DFT results

monoclinic intermetallic YAg$_8$Al$_4$ (space group C2/m), lithium dopant on a silver site (LiAg) (12-fold site), 1 out of 16 | r²SCAN | density of states within about 0.4 eV of the Fermi level: 0.318 states/eV per atom
Sr8AuAs5 (space group I-4), neutral As vacancy (site 2 of 2), 28-atom cell | r²SCAN | calculated widest gap near the Fermi level: 0.545 eV | calculated gap between filled and empty levels: 0.157 eV
tetragonal barium zinc aluminum silicide BaZnAlSi$_2$ (space group I-4m2), neutral vacancy on the aluminum sublattice (VAl), 25-atom cell, chemical potentials of the pure elements | r2SCAN+SOC | formation energy: -0.34 eV
SrMn2F6 (space group C2/m), (010) surface, 8.1 Å film | r²SCAN (remark: not the ground state) | surface energy: 0.46 J/m²